Q: What does HSE06 on r2SCAN+rVV10 geometries give for (Ge, Ce) co-doped monoclinic ZrO2 (P21/c) with 3.12% Ge and 3.12% Ce on the cation sites (fully relaxed, single Zr30GeCeO64 SQS) (remark: not checked against measurements)?
A: The computed energy band gap (counting any defect levels) is 4.12 eV.

Task: estimate the HSE06 on r2SCAN+rVV10 geometries result for the antipolar Pbca phase of ZrO2 with 6.25% cation-site La and 3.12% anion-site F substitution (fully relaxed, single Zr30La2O62F2 SQS) (remark: not checked against measurements).
Answer: computed energy band gap (counting any defect levels) 5.32 eV